DFT results

PET-OMat-S (machine-learned potential) gives NbMoF6 (space group P4/mmm) a modulus of rigidity (Hill average) of 27.19 GPa, a polycrystalline Young's modulus (Hill) of 73.70 GPa, a second-order elastic constant C11 of 124.7 GPa, a second-order elastic constant C12 of 112.1 GPa, a second-order elastic constant C13 of 15.62 GPa and a second-order elastic constant C33 of 228.3 GPa.
PET-OMat-S (machine-learned potential) predicts that Gd2Ni2In (space group P4/mbm) has a modulus of rigidity (Hill average) of 32.03 GPa, a polycrystalline Young's modulus (Hill) of 84.40 GPa, a second-order elastic constant C11 of 115.9 GPa, a second-order elastic constant C12 of 57.25 GPa, a second-order elastic constant C13 of 61.01 GPa and a second-order elastic constant C33 of 104.3 GPa.
PET-OMat-S (machine-learned potential) predicts that Cu9AuSn2 (space group P4/mmm) has a modulus of rigidity (Hill average) of 34.67 GPa, a polycrystalline Young's modulus (Hill) of 94.62 GPa, a second-order elastic constant C11 of 145.5 GPa, a second-order elastic constant C12 of 97.37 GPa, a second-order elastic constant C13 of 104.9 GPa and a second-order elastic constant C33 of 144.3 GPa.
MACE-MPA-0 (machine-learned potential) gives In4GaN5 (space group R-3m) a modulus of rigidity (Hill average) of 87.66 GPa, a polycrystalline Young's modulus (Hill) of 225.7 GPa, a second-order elastic constant C11 of 299.5 GPa, a second-order elastic constant C12 of 133.0 GPa, a second-order elastic constant C13 of 99.55 GPa and a second-order elastic constant C33 of 330.7 GPa.